- Be$_3$(AsO$_4$)$_2$·2H$_2$O (C2/c): r²SCAN+rVV10 total magnetic moment per atom 0.00 μB per atom
- BeSiO$_3$ (I-42d): r²SCAN total magnetic moment per atom 0.00 μB per atom
- tetragonal CeMn4Al8 (#139): r²SCAN total magnetic moment per atom 0.00 μB per atom
- LaGa2Si2 (R-3m): r²SCAN total magnetic moment per atom 0.00 μB per atom
- CsAg3O4 (P4/mmm): r²SCAN total magnetic moment per atom 0.00 μB per atom
- Cs$_6$HgBi$_2$ (Fm-3m): PBE total magnetic moment per atom 0.13 μB per atom
- LiScSe2 (Cmme): r²SCAN+rVV10 total magnetic moment per atom 0.00 μB per atom
- BaLa$_4$PtSi$_4$ (Cmcm): r²SCAN total magnetic moment per atom 0.08 μB per atom